{"compound": "V3Zn", "space_group": "Cmmm", "method": "DFT-r2SCAN", "Young's modulus of elasticity [GPa]": 124, "hydrostatic bulk modulus [GPa]": 107, "universal anisotropy factor A_U": 1.8}